MoWO₅ [Pmma] by DFT-r2SCAN -> electronic DOS in a window of about ±0.4 eV centered on the Fermi energy 0.451 states/eV per atom
U₄B₃C₅ [Pmm2], +2.4% uniaxial strain along [100] by DFT-r2SCAN -> electronic DOS in a window of about ±0.4 eV centered on the Fermi energy 1.174 states/eV per atom, strain energy Es 4.816 meV/atom, tension-positive uniaxial stress 5.116 GPa
HfZr2PdNi3Sb4 [Pm] by DFT-r2SCAN -> electronic DOS in a window of about ±0.4 eV centered on the Fermi energy 0.443 states/eV per atom
Y₂LaCaTe₄ [P2/m] by TM -> electronic DOS in a window of about ±0.4 eV centered on the Fermi energy 0.514 states/eV per atom
Mo₃ZrSe₂Te₆ [P3m1] by r²SCAN+rVV10 -> electronic DOS in a window of about ±0.4 eV centered on the Fermi energy 0.235 states/eV per atom
InSb [Pmna], +3% uniaxial strain along [001] by DFT (LDA) -> electronic DOS in a window of about ±0.4 eV centered on the Fermi energy 0.544 states/eV per atom
tetragonal Ru₂Sr₃O₇, -2.4% biaxial strain in the (001) plane, other dimensions held by DFT-PBEsol -> electronic DOS in a window of about ±0.4 eV centered on the Fermi energy 0.552 states/eV per atom, spin polarization near the Fermi level 1.07 %, highest spin moment of any atom 0.508 μ_B
Ni₄CoSi₁₀ [C2/m], -3% uniaxial strain along [001] by DFT (LDA) -> electronic DOS in a window of about ±0.4 eV centered on the Fermi energy 0.236 states/eV per atom
SnGd₄PTe₂ [P2/m], P2/m order with 46% unlike pairs by DFT-HSE06 -> electronic DOS in a window of about ±0.4 eV centered on the Fermi energy 0.249 states/eV per atom, spin polarization near the Fermi level 26.60 %, highest spin moment of any atom 7.100 μ_B
ordered V₃Te₀.₅Se₀.₅ [P3], at 6 GPa by BLYP -> electronic DOS in a window of about ±0.4 eV centered on the Fermi energy 0.629 states/eV per atom
PtPdNiSi3 [Pm] by DFT-r2SCAN -> electronic DOS in a window of about ±0.4 eV centered on the Fermi energy 0.253 states/eV per atom
Ba2SrY3Ag3Al3 [Imm2] by DFT-r2SCAN -> electronic DOS in a window of about ±0.4 eV centered on the Fermi energy 0.664 states/eV per atom
Mg8Ag6AlSn [I4/mmm] by DFT-r2SCAN -> electronic DOS in a window of about ±0.4 eV centered on the Fermi energy 0.289 states/eV per atom
ordered CoCu₂Al₂.₅In₁.₅ [C2] by DFT-r2SCAN -> electronic DOS in a window of about ±0.4 eV centered on the Fermi energy 0.338 states/eV per atom
Na2CuSbS4 [Amm2] by DFT-r2SCAN -> electronic DOS in a window of about ±0.4 eV centered on the Fermi energy 0.537 states/eV per atom, ΔE relative to the I4̄2m configuration 132.0 meV/atom
CoNiCu9Al [P3m1] by MS0 -> electronic DOS in a window of about ±0.4 eV centered on the Fermi energy 0.381 states/eV per atom, spin polarization near the Fermi level -4.55 %, highest spin moment of any atom 1.854 μ_B